Compound, Symmetry, Case, Method, Remark, Surface energy per unit area [J m-2], measured
(110)-oriented Fe2PtNi surface, Pmmm, d_slab = 4.2 Å, GGA-PBE, doubtful: it includes the strain energy of another functional's geometry, 2.06, -
(10-10)-oriented molybdenum monophosphide surface, P63/mmc, d_slab = 5.5 Å, GGA-PBE, doubtful: it includes the strain energy of another functional's geometry, 1.51, -
(110)-oriented zinc telluride surface, -, d_slab = 8.7 Å, MACE-MPA-0 (machine-learned potential), -, 0.20, "surface energy 0.56 J/m² ((110) face, fracture energy, fracture experiments)"
(10-10)-oriented Li3LaBi2 surface, P-3m1, d_slab = 16.2 Å, r²SCAN, doubtful: it includes the strain energy of another functional's geometry, 0.88, -
(100)-oriented HfWO4 surface, P-1, d_slab = 5.0 Å, GGA-PBE, -, 1.68, -
(100)-oriented LaRhSi3 surface, I4mm, d_slab = 4.2 Å, GGA-PBE, doubtful: it includes the strain energy of another functional's geometry, 1.20, -
(110)-oriented Heusler VCo2Al surface, -, d_slab = 6.0 Å, GGA-PBEsol, -, 2.43, -
bcc Fe, Im-3m, "(001) surface, 4.2 Å film", GGA-PBE, doubtful: it includes the strain energy of another functional's geometry, 2.63, "Fe (bcc, Im-3m): mean surface energy 2.1 J/m²"
(11-20)-oriented TaNbC surface, P3m1, d_slab = 4.7 Å, GGA-PBE, -, 3.15, -
(11-20)-oriented IrCu surface, P-6m2, d_slab = 6.6 Å, LDA, doubtful: it includes the strain energy of another functional's geometry, 2.88, -
(100)-oriented gamma-aluminium hydride surface, -, d_slab = 8.1 Å, r²SCAN, doubtful: it includes the strain energy of another functional's geometry, 0.77, -
α-quartz GeO2, P3121, "(0001) surface, 5.8 Å film", LDA, doubtful: it includes the strain energy of another functional's geometry, 1.87, -
(001)-oriented rock salt scandium monophosphide surface, Fm-3m, d_slab = 10.6 Å, BLYP, doubtful: it includes the strain energy of another functional's geometry, 0.49, -
rock-salt ScSb, Fm-3m, "(001) surface, 8.8 Å film", PW91, doubtful: it includes the strain energy of another functional's geometry, 0.54, -
(001)-oriented SrMgO2 surface, Pnma, d_slab = 11.4 Å, GGA-PBE, -, 1.01, -
rock-salt LiCl, Fm-3m, "(110) surface, 3.6 Å film", GGA-PBE, doubtful: it includes the strain energy of another functional's geometry, 0.21, -
(0001)-oriented hcp nickel surface, -, d_slab = 15.9 Å, WC, doubtful: it includes the strain energy of another functional's geometry, 2.17, Ni (Fm-3m): mean surface energy 2.28 J/m² (solid-vapor surface)
erlichmanite (osmium(IV) sulfide), -, "(001) face, d_slab = 8.4 Å", MACE-MPA-0 (machine-learned potential), -, 1.33, -
AgCu, P3m1, "(11-20) surface, 5.5 Å film", LDA, doubtful: it includes the strain energy of another functional's geometry, 1.46, -
(10-10)-oriented wurtzite magnesia surface, -, d_slab = 11.4 Å, LAK, doubtful: it includes the strain energy of another functional's geometry, 1.52, "MgO (Fm-3m): surface energy 1.2 J/m² (single crystal, solid-vapour)"
(10-10)-oriented YIn2N3 surface, P-3m1, d_slab = 11.8 Å, GGA-PBE, -, 2.15, -
(100)-oriented Ag2InN2I surface, I-4m2, d_slab = 4.3 Å, GGA-PBEsol, -, 0.63, -
(11-20)-oriented CdZnS2 surface, P3m1, d_slab = 5.9 Å, revPBE, doubtful: it includes the strain energy of another functional's geometry, 0.30, -
(010)-oriented ZrNb3 surface, Cmmm, d_slab = 4.8 Å, GGA-PBEsol, -, 2.04, -
(100)-oriented CdHg4S5 surface, I-4m2, d_slab = 8.5 Å, GGA-PBE, -, 0.19, -
(100)-oriented SrCu2O3 surface, Cmmm, d_slab = 6.0 Å, CHGNet 0.3.0 (machine-learned potential), -, 0.60, -
w-BN, P63mc, "(10-10) surface, 8.8 Å film", WC, doubtful: it includes the strain energy of another functional's geometry, 2.23, -
(010)-oriented orthorhombic barium dichloride surface, Pnma, d_slab = 4.7 Å, rSCAN, doubtful: it includes the strain energy of another functional's geometry, 0.22, -
(10-10)-oriented MnZnTe2 surface, P-3m1, d_slab = 3.6 Å, GGA-PBE, -, 0.33, -
Fe4Ni, I4/m, "(110) surface, 4.5 Å film", EAM (force field), -, 1.78, -
(010)-oriented GaAlB2N4 surface, Cm, d_slab = 7.1 Å, PBE+D3(BJ), doubtful: it includes the strain energy of another functional's geometry, 1.59, -
AuCu3-type YSn3, Pm-3m, "(111) surface, 10.7 Å film", r²SCAN, -, 0.42, -